| formula | space group | system | theory | Bader charge on Zr for defect charge state q = +2 [e] |
|---|---|---|---|---|
| rhombohedral barium titanium oxide | R3m | Zr incorporated on the Ba sublattice | r2SCAN | 2.60 |